Calculated properties

When SnZnRh$_{2}$Mg$_{4}$ (P4/mmm, No. 123) is calculated with r2SCAN+rVV10, the bandwidth of hyperbolic dispersion is 0.00 eV, the chroma in the L*a*b* color space is 3, the lightness L* is 78, the a* (+ red, − green) is 3, the CIE 1976 colour parameter b* is 2 and the lowest of the three principal plasma energies is 4.06 eV.
We ran r2SCAN on SnAlNb$_{6}$ (Pm-3, No. 200) and found that its bandwidth of hyperbolic dispersion is 0.00 eV, its chroma in the L*a*b* color space is 2, its lightness L* is 80, its a* (+ red, − green) is 2, its CIE 1976 colour parameter b* is 1 and its lowest of the three principal plasma energies is 3.78 eV.
When W$_{2}$ThSiC (Cmcm, No. 63) is calculated with r2SCAN, the bandwidth of hyperbolic dispersion is 0.00 eV, the chroma in the L*a*b* color space is 7, the lightness L* is 77, the a* (+ red, − green) is 2, the CIE 1976 colour parameter b* is 6 and the lowest of the three principal plasma energies is 2.60 eV.
We ran r2SCAN+rVV10 on Ni$_{2}$BaSb$_{2}$ (I4/mmm, No. 139) and found that its bandwidth of hyperbolic dispersion is 0.00 eV, its chroma in the L*a*b* color space is 12, its lightness L* is 68, its a* (+ red, − green) is 8, its CIE 1976 colour parameter b* is 10 and its lowest of the three principal plasma energies is 4.18 eV.